When the (112) surface of Ba3SrF8 [I4/mmm] (ending in F over 3 F) is calculated with r²SCAN, the energy of occupied surface states above the valence band maximum is 0.25 eV and the direction-averaged surface stress (tensile positive) is 0.9 N/m.
When orthorhombic LiB$_{13}$C$_2$(0 1 0) [#74] (terminated by a half layer of LiB over B) is calculated with r²SCAN, the energy of occupied surface states above the valence band maximum is 1.60 eV, the unoccupied surface-state position below the conduction band edge is 0.93 eV and the direction-averaged surface stress (tensile positive) is 1.0 N/m.
When the (10-1) surface of C13H14Cl2N2Zn [P21/m] (ending in 2 H over 2 H (out of C3H4Cl), Cl, 2 C, C3H2Cl (out of C3H4Cl), ZnC2H2, C2H, H, 2 C and C2N2H4) is calculated with r²SCAN+rVV10, the energy of occupied surface states above the valence band maximum is 0.34 eV and the direction-averaged surface stress (tensile positive) is 0.1 N/m.
We ran r²SCAN on trigonal Sc$_2$AlF$_9$(01-11) [#164] (terminated by a half layer of F over F and Sc$_2$AlF$_6$) and found that its energy of occupied surface states above the valence band maximum is 1.96 eV, its unoccupied surface-state position below the conduction band edge is 0.22 eV and its direction-averaged surface stress (tensile positive) is 0.7 N/m.